Calculated properties

Cu + Br dissociation channel of the isolated CuBr molecule by PBE0-D3(BJ)//ωB97X-D3(BJ) (remark: not checked against measurements; includes a large, rough spin-orbit shift) => bond dissociation energy at 0 K 3.20 eV
chlorinated monoclinic HfO2(-111), with 9.2 Cl per nm², reaction Hf(NH3)2* + 4 Cl* → Hf vacancy + HfCl4(NH3)2(g) at a top Hf atom (originally bonded to 4 O and 3 Cl), 1.31 nm² cell by HSE06-D3(BJ)//r2SCAN+rVV10 (remark: not checked against measurements; includes the strain of a crowded layer; may include a rearrangement of the surface) => energy required for desorption of the etch product 2.12 eV
polar orthorhombic (Pca21) HfO2 with Sm on 6.25% of the cation sites and compensating vacancies on 1.56% of the O sites, stress-free, one quasi-random Hf30Sm2O63 cell, uniform polarization reversal through the tetragonal structure by LDA (remark: not checked against measurements; the tetragonal structure is distorted) => ferroelectric switching barrier 64.4 meV per formula unit, total energy change on polarization reversal with the dopant configuration frozen 26.3 meV per formula unit, ferroelectric polarization P_s along c, half of the total reversal 2P_s 51.3 μC/cm2
uncovered (111) face of CoSi2 with a terminal silicon–cobalt–silicon trilayer, O atom (in C4CoO4; bonded to C; O-C 1.18 Å) of reacted Co2(CO)8 (split into 2 × C4CoO4 (on Co and Si)), areal coverage of 0.91 per square nanometer by r2SCAN+rVV10 (remark: other products may be lower) => height h above the top non-H atom of the adsorbate-free slab 2.3 angstrom
Si (space group Fd-3m, cubic), (100) cleavage through a layer of substitutional P on Si sites, phosphorus sheet concentration 1.69/nm², equivalent to 1 in every 4 primitive planar cells, neutral supercell, to be split at an interlayer distance of 1.36 Å, P in the still intact crystal by r2SCAN => partial charge on phosphorus from Bader analysis -1.47 e, d_min(P-Si) 2.346 angstrom, sheet-normal dilatation -0.08 angstrom
3C-SiC (space group F-43m), interstitial Mo, with the pure elements as reservoirs by r2SCAN with HSE06 band edges (remark: a lower state may be missing; not checked against measurements) => formation energy with the Fermi level at midgap 8.91 eV, favored charge state for the Fermi level at the gap center 1 e
aqueous cleavage of the Si-O bond of Si(CH=CH2)(OH)2-OSiH3 (a cluster model of a low-k film or a silane's monolayer) by HF with H3O⁺, 3 extra explicit H2O, [preassociated etchant] = 1 M, associative mechanism by PBE0-D3(BJ)/SMD//B3LYP-D4 (remark: this method missed its lab check) => ΔG of the reactant complex vs. separated reactants (25 °C) 15.3 kJ mol⁻¹, ΔG_TS1 referenced to the separate reactants (Si–F bond making and H transfer, T = 25 °C) 66.7 kJ mol⁻¹, Gibbs free energy of the first intermediate (adduct) relative to the separated reactants at 25 °C 48.6 kJ mol⁻¹, free energy of the hydrogen-transfer transition state TS2 with respect to the isolated reactants at 25 °C 49.4 kJ mol⁻¹, G_rel of intermediate 2 (adduct, 25 °C, reference: reactants at infinite separation) 44.6 kJ mol⁻¹, Gibbs free energy of the product complex relative to the separated reactants at 25 °C 10.9 kJ mol⁻¹
gaseous ethyldimethylamine (NEtMe2), C atom (bonded to 3 H and C), molecule in vacuo by PBEsol ΔSCF on r2SCAN+rVV10 geometries => carbon 1s ionisation energy referred to the vacuum level and calibrated against one measured line 290.53 eV, E_B(C 1s) − E_B(C 1s of C bonded to 4 H in gas-phase CH4) -0.31 eV
wurtzite-phase ZnO(0001) hydroxylated to a coverage of 5.6 bridge-bonded OH per nm², reaction BuSH → SBu* + H* (by S-H scission; BuSH = butanethiol), in-plane cell area 1.08 nm² by r2SCAN+rVV10 (remark: not checked against measurements; other bonds change too; the polar slab has an unscreened field) => reaction energy to the adsorbed products, relative to the separated reactants -2.05 eV
TeO2⁻ + F dissociation channel of electron attachment to an isolated TeO2F molecule by CCSD(T)//ωB97X-D3(BJ) (remark: not checked against measurements) => reaction threshold energy from thermochemistry at 0 K 0.21 eV
cobalt–rhenium neutral-atom pair in isolation, lowest potential curve found, separated-atom asymptote set to zero by scalar-relativistic ωB97M-V (remark: not checked against measurements; lacks spin-orbit coupling, which matters here) => interaction energy at a separation of 1.6 Å 5.778 eV, interaction energy at a separation of 1.8 Å 1.987 eV, interaction energy at a separation of 2 Å 0.206 eV
2H-MoSe2 (space group P63/mmc), B on Se's site by HSE06 => highest stable charge q 0.00 e, minimum stable charge state -1 e